DFT results

Within r²SCAN, O diffusion along the (11-22)[1-100] symmetric tilt grain boundary in hcp Ru (remark: this method missed its lab check) is found to have an E$_{seg}$ relative to the most stable bulk Ru site (negative = bound) of -0.67 eV.